Simulation summary

Sn3Si7 in I-4m2, no. 119, +1.5% [110] uniaxial strain
functional: DFT (PBEsol)
lowest optical-branch frequency at the BZ center (negative for an imaginary mode): 31.05 cm^-1

Nb3W2 in R-3m, no. 166
functional: PET-OMAD-S (machine-learned potential)
remark: without LO-TO splitting
top zone-centre optical mode: 218 cm^-1